Simulation summary

formula & symmetry & functional & remark & mixing energy relative to In3GaSe2S2 and Al3GaSe2S2 in the Cm structure [meV/atom] \\
\hline
AlIn2GaSe2S2 & Cm & TPSSh & doubtful: it includes the strain energy of another functional's geometry & -6.636 \\